Calculated properties

Calculations on the etch step CH3F(g) → CH3 (on 1 S) + F (on 1 Zn) (CH3F breaking its C-F bond) on bare zinc-blende ZnS(110) (1.22 nm² cell) with rev-vdW-DF2//r2SCAN+rVV10 (remark: not checked against measurements) yield an energy of adsorption before the reaction step (negative if bound) of -0.36 eV and a reaction energy from the separated reactants to the product of -0.35 eV.

Calculations on SiH2I2* → SiH2I* + I* on the Si-terminated tetragonal MoSi2(112) surface with 4.0 PF3/nm² preadsorbed (1.24 nm² cell) with harmonic transition-state theory on optB88-vdW//rev-vdW-DF2 (remark: the same calculation in rev-vdW-DF2 missed its lab check on clean surfaces' barriers; the surface itself rearranges; the layer rearranges into a lower form than its reference; an adsorbed state may be short-lived; the layer has a lower arrangement that the search missed; counts from the reactant's rearranged layer; the top may be too high, as its layer is in a higher form than the reactant's; the search may have missed a lower arrangement of the layer; only an estimate, as no saddle converged) yield a log10 of the forward rate constant in s⁻¹ at 200 °C of 6.6, a log10 of the forward rate constant in s⁻¹ at 300 °C of 7.5 and a log10 of the forward rate constant in s⁻¹ at 400 °C of 8.1.

With DFT-r2SCAN, we obtain for Hf migration by the vacancy mechanism in BN (F-43m) (path: the lowest for long-range travel, on B's site, paired with a vacancy of B, charge -2) (remark: not checked against measurements) an activation energy for migration under hydrostatic strain, volume change -1.5% of 5.168 eV, an activation energy for migration under hydrostatic strain, volume change +1.5% of 5.084 eV, a minimum hopping barrier among orientations at ε_biaxial = -2% in the (001) plane of 5.285 eV, a minimum hopping barrier among orientations at ε_biaxial = +2% in the (001) plane of 4.993 eV, a diffusion barrier for the most favourable orientation under uniaxial [110] loading, strain -1% of 5.176 eV and a diffusion barrier for the most favourable orientation under uniaxial [110] loading, strain +1% of 5.010 eV.

Calculations on a single Mo adatom on two layers of pseudomorphic Rh on Cu(111) with RPBE (remark: the same calculation in r2SCAN+rVV10 missed its lab check on metal adatoms; the adatom is metastable, as it's lower once it enters or rearranges the surface; the adatom is partly embedded, or the surface buckles under it; probably depends on the cell's size; the added element's arrangement is assumed) yield a ΔE_ads from the free atom (negative = exothermic) of -4.042 eV.

With r2SCAN molecular dynamics, we obtain for one impact of a neutral 25 eV C atom on bare monoclinic HfO2(-111) (incident along the normal, on a line that passes 0.80 Å from O 1.2 Å below the top and 1.59 Å from Hf 1.2 Å below the top, slab at 0 K, depths below the host's highest atom, negative above it) (remark: the total energy wasn't well conserved; one trajectory, not a mean) an Ek(projectile) at t = 0.4 fs of 25.13 eV, an Ek(projectile) at t = 3.6 fs of 25.31 eV, an Ek(projectile) at t = 6.7 fs of 25.54 eV, an Ek(projectile) at t = 9.8 fs of 25.68 eV, an Ek(projectile) at t = 12.9 fs of 25.48 eV and an Ek(projectile) at t = 16 fs of 19.28 eV.

Calculations on Si_Ga–Be_Ga in GaN (charge 0, Cs symmetry, local vibrational mode: the 8th highest of 9, in a phonon gap) with DFT-r2SCAN yield a mode kinetic energy fraction on the defect Si of 0.43, a fraction of the mode's kinetic energy on one N atom 1.78 Å from the defect Si atom of 0.11, a fraction of the mode's kinetic energy on one N atom 1.79 Å from the defect Si atom of 0.10, a fraction of the mode's kinetic energy on a nearby Ga atom (larger contribution of 2 such atoms) of 0.06, a mode kinetic energy fraction on the smaller contributor of 2 nearby Ga atoms of 0.06 and a fraction of the mode's kinetic energy on one N atom 1.80 Å from the defect Si atom of 0.04.

Calculations on the cleavage of the Si–N bond in the silicon nitride model cluster Si(NH2)2(OH)-NH2 by aqueous OH⁻ in the presence of N(CH3)4⁺ (3 further explicit waters, etchant at 1 mol/L, its parts already together, an alternative to the lowest path found, direct path with no adduct) with r2SCAN-D4/SMD//B3LYP-D4 (remark: this method missed its lab check; ωB97M-V's Si-N barriers are far below those from measured etch rates) yield an activation free energy at 25 °C (largest rise from the reactants or any earlier minimum) of 71.7 kJ/mol.

Calculations on gaseous SnCl3(hfac) (name: trichloro(hexafluoroacetylacetonato)tin) with binary-encounter-Bethe (BEB) theory on Hartree-Fock orbitals with an ωB97M-V threshold (remark: not checked against measurements) yield an electron energy at which the ionization cross section peaks of 94 eV.

With PBE0-D3(BJ)//ωB97X-D3(BJ), we obtain for the product complex of the gas-phase protolysis Ni(acac)2 + HI → Ni(acac)I + Hacac (triplet; Hacac: acetylacetone (enol), acac: acetylacetonate) (remark: not checked against measurements; a ground state's spin is unsure) an enthalpy relative to the separated reactants at 298 K of -86.5 kJ/mol.

Calculations on the reaction Sb(CH3)3(g) → Sb(CH3)2* + CH3* (dissociative adsorption) at neighbouring atoms of two dimers in one row (bare Si and bare Si) on otherwise H-passivated Si(001)-2×1 surface (2.36 nm² cell) with ωB97M-V//r2SCAN+rVV10 (remark: r2SCAN+rVV10 missed its lab check on barriers) yield a forward reaction barrier from the adsorbed state of 1.68 eV, a transition state energy with respect to the isolated reactants of -0.08 eV and an energy barrier of the reverse step of 3.33 eV.

Calculations on subsurface N_i in ScSi(010) (Sc termination) (axes c < a < b, the most weakly bound atom of an adsorbed layer of 5.2 N atoms/nm² (3 per cell), with the others left on the surface, most stable site 2.15 to 4.3 Å deep) with rev-vdW-DF2 (remark: this method missed its lab check on pure metals) yield an energy difference ΔE with respect to N at the surface adsorption site of -0.22 eV.

With TASK on r2SCAN geometries, we obtain for InP (F-43m) with B on 6.25% of the In sites (1.2×10²¹ cm⁻³) (periodic array of neutral dopants, at the undoped r2SCAN+rVV10 lattice, no spin-orbit coupling) (remark: not checked against measurements) an impurity potential seen by electrons 0.81 eV from EC at a crystal momentum transfer of 1.07 Å⁻¹ (rms matrix element × V_cell) of 48 eV Å³.